DFT results

When the aqueous cleavage of the Ge-O bond of GeF3-OSiH3 (a cluster model of SiGe's oxide) by OH⁻ (3 further explicit waters, etchant at 1 mol/L, associative path) is calculated with r²SCAN-D4/SMD//B3LYP-D4 (remark: this method missed its lab check), the ΔG(TS4) vs. separated reactants (Ge–O cleavage, 25 °C) is -99.4 kJ mol⁻¹ and the G_rel of the product complex (25 °C, reference: infinitely separated reactants) is -115.7 kJ mol⁻¹. When dissociative electron attachment to gas-phase Ni(CO)₂(PH₃) producing Ni(CO)₂⁻ and PH₃ is calculated with r²SCAN-D4//ωB97X-D3(BJ) (remark: not checked against measurements; the double hybrid and the other functionals disagree), the thermochemical reaction threshold ΔE(0 K) is 0.55 eV. When the reaction Cu(acac)2* → Cu(CH3C(O)CHC(CH2)O)(acac)* + H* on Al-terminated θ-CuAl2(001) precovered with 21.9 Cu per nm² (1.83 nm² cell, acac: acetylacetonate) is calculated with rev-vdW-DF2 (remark: this method missed its lab check on clean surfaces' barriers; counts from the reactant's rearranged layer; the top may be too high, as its layer is in a higher form than the reactant's; the layer is metastable), the transition-state energy relative to the gas-phase reactant is -2.50 eV. When the tetragonal P42/nmc phase of Hf₀.₅Zr₀.₅O₂ with Ga (6.25% of cation sites) and Sc (6.25% of cation sites), charge-balanced by vacancies on 3.12% of the O sublattice (stress-free, one quasi-random Hf14Zr14Ga2Sc2O62 cell) is calculated with DFT-r2SCAN (remark: the same calculation in r2SCAN+rVV10 missed its lab check; a more distorted form of the stress-free polar phase is lower), the E − E_Pca2_1 is -11.9 meV per formula unit. We ran HSE06 ΔSCF on r²SCAN+rVV10 geometries on a surface Si atom (bonded to H and 3 Si; 0.3 Å below the adsorbate-free surface's top heavy atom) beside reacted CF3COOH (split into C2F3O2 (on Si) and H (on Si)) on bare Si(100) slab with p(2×2) dimer buckling (coverage 0.85 per nm²) (remark: other products may be lower) and found that its binding energy Eb of the silicon 2p3/2 level with respect to the vacuum level of the surface without adsorbates (calibrated to one measured line) is 104.38 eV and its ΔBE(Si 2p3/2) vs. the substrate peak is 0.08 eV. When bond cleavage in isolated Ru(CO)₃(PF₃)⁻ giving Ru(CO)₃⁻ + PF₃ is calculated with ωB97M-V//ωB97X-D3(BJ) (remark: not checked against measurements), the ΔE of dissociation at 0 K is 2.09 eV. We ran transition-state theory on r²SCAN+rVV10 on the reaction [C4H10O3P]* + Mo(cht)(CO)3 → [C4H10O3P]Mo(cht)(CO)2* + CO (Mo(cht)(CO)3 = tricarbonyl(cycloheptatriene)molybdenum) at a full inhibitor layer of butylphosphonic acid (bound by BuPO3H2 → PC4H10O3* + ½ H2; 5.9 per nm²), less one molecule per cell, on bare Mo(110) (1.54 nm² cell, gas at 10 Pa) (remark: not checked against measurements; a structure isn't fully relaxed; from a constrained structure, not a true saddle; the reference layer relaxed to a lower form; with estimated vibrations) and found that its Arrhenius activation energy of the reaction from the adsorbed state at 250 °C is 4.77 eV, its log10 A (s⁻¹), reaction from the adsorbed state, 250 °C is 9.7, its base-10 logarithm of the unimolecular rate constant from the adsorbed state in s⁻¹ at 250 °C is -36.2 and its log10 γ (γ = reaction probability per collision) at 250 °C is -49.7. When Y,Nb-codoped polar orthorhombic HfO₂ (Pca2₁) with 12.5% Y and 12.5% Nb on the cation sites (stress-free, one quasi-random Hf24Y4Nb4O64 cell, uniform polarization reversal through the tetragonal structure) is calculated with DFT (LDA) (remark: not checked against measurements), the polarization reversal barrier is 49.5 meV per formula unit, the ΔE between final and initial polarization states, E_final − E_initial, with dopants kept on their original sites is -2.7 meV per formula unit and the Ps = ΔP/2 along the c axis is 56.5 μC cm⁻². We ran DFT-r2SCAN on an O atom (bonded to 4 In; to 3 In without the defect; 2.50 Å from the defect) at interstitial H (charge -1; as H on metal; nearest metals In at 1.8 Å, In at 2.0 Å, In at 2.8 Å, In at 3.2 Å and In at 3.3 Å) in amorphous In2O3 (remark: such values missed their lab check; a learned potential made the glass; usually not the lowest form at this charge) and found that its ¹⁷O C_Q is 3.93 MHz and its electric-field-gradient (EFG) asymmetry η is 0.89. When an O atom (bonded to 2 In, 1 Ga and 1 Zn; 3.56 Å from the defect) at interstitial H (charge +1; as a hydroxyl; nearest metals Ga at 2.4 Å, Ga at 2.5 Å, In at 2.7 Å, Ga at 2.8 Å and In at 3.5 Å) in low-density a-InGaZnO₄ model with ρ = 5.53 g·cm⁻³ is calculated with DFT-r2SCAN (remark: not checked against measurements; a learned potential made the glass; without the cell's charged background, about 0.2 eV higher per unit of positive charge; with the core hole its sign may differ), the O 1s XPS binding energy shift (initial-state approximation) referenced to the mean of all O sites in the defect-free film is 0.40 eV and the O 1s binding energy shift without final-state effects, relative to the same atom in the absence of the defect is 0.19 eV. We ran DFT-HSE06 on amorphous indium gallium zinc oxide (In:Ga:Zn = 2:1:2 in atomic ratio) with interstitial oxygen (at a site where it rests at charge 0 as a peroxide ion, with O bonded to Ga at 1.88 Å, Zn at 2.01 Å, and O bonded to In at 2.12 Å, Zn at 2.16 Å, In at 2.50 Å, Fermi level at the conduction band minimum, against ½O2) (remark: a learned potential made the glass; not checked against measurements, and a related check on crystals missed; a single hole may be bound too weakly; one site in one model) and found that its defect formation energy, q = -1 is 0.60 eV. When the gas-phase dissociative ionization e⁻ + GeCl2(NMe2)2 → GeCl(NMe2)2 + Cl⁺ + 2 e⁻ is calculated with ωB97M-V//ωB97X-D3(BJ) (remark: not checked against measurements), the thermochemical reaction threshold ΔE(0 K) is 17.07 eV. We ran r²SCAN+rVV10 on the band of the bend of OH bonded to Hf and Si (one mode per cell) at the reacting site after the step O-H* + HfCl4 → O-HfCl3* + HCl on amorphous SiO₂ slab bearing 4.1 OH per square nanometer of surface (1.5 nm² cell) (remark: not checked against measurements; one small patch, and a learned potential made the glass; the product may have lower forms) and found that its infrared intensity per cell for polarization perpendicular to the surface is 89 km/mol. When Bi on the Zr site (Bi_Zr) in ferroelectric orthorhombic zirconia (with the pure elements as reservoirs) is calculated with DFT-HSE06 (remark: a hybrid suits this metal reservoir poorly; not checked against measurements), the formation energy (EF = Eg/2) is 8.04 eV, the preferred defect charge q with the electron chemical potential at mid-gap is -1 e, the energy of formation for net charge +1 with the electron chemical potential at the VBM is 6.90 eV and the energy of formation for net charge -1 with the electron chemical potential at the VBM is 10.80 eV. When the reaction MoO2Cl2 → MoO2Cl2* (between the inhibitors) at a full inhibitor layer of (dimethylamino)trimethylsilane (bound by SiMe3(NMe2) → SiC5H14N* + ½ H2; 1.9 per nm²) on bare Ru(0001) (1.57 nm² cell) is calculated with r²SCAN+rVV10 (remark: not checked against measurements; a lower path may exist; the inhibitors move aside, over an unknown barrier; the top may be a constrained point on the way into the layer), the transition-state level, with the zero of energy at the separated reactants is -0.75 eV and the transition-state energy relative to the adsorbed state is 0.57 eV. When monoclinic HfO2 [P21/c] (fourfold O site) is calculated with DFT-PBEsol, the distance between O and its nearest Hf neighbour is 2.13 Å, the k_stretch(O–Hf) for the nearest Hf is 4.1 eV/Å², the d(O–Hf) for the 2nd closest Hf atom is 2.15 Å, the bond-stretching force constant between oxygen and its 2nd closest hafnium atom is 3.5 eV/Å², the d(O–Hf) for the 3rd nearest Hf atom is 2.22 Å and the O–Hf stretching force constant for the 3rd nearest Hf atom is 0.3 eV/Å².